LAK on r2SCAN geometries run on amorphous InGaZnO4 of low density (5.24 g/cm³), In atom (with a share of the trapped electrons; neighbours O at 2.10, 2.25, 2.26 and 2.30 Å; nearest metal In at 2.74 Å; 1.98 Å from the defect) at an O vacancy holding one H (charge -1; as H on metal; the missing O was bonded to 2 In and 1 Ga; nearest metals In at 1.6 Å, In at 2.0 Å, In at 2.9 Å, In at 3.5 Å and Ga at 3.5 Å) (remark: such values missed their lab check, which had only other elements; a learned potential made the glass; metals trap two of the electrons, and in HSE06 such forms are almost never as stable as charge +1) finished: C_Q (e²qQ/h) of ¹¹⁵In = -383 MHz, η (EFG) = 0.32